Computed values

| Formula | System | Theory | Remark | Peak cross-section of the O K-edge absorption (the only peak) [Mb] |
|---|---|---|---|---|
| amorphous InGaZnO4 of low density (5.24 g/cm³) | O atom (neighbours Ga at 1.83 Å (which has 4 O), Ga at 1.85 Å (4 O), Zn at 1.94 Å (4 O)), defect-free, quenched sample 6, 1 eV broadening, energy scale calibrated to ZnO's measured peak | LAK with a full core hole on r2SCAN geometries | not checked against measurements; a learned potential made the glass | 1.27 |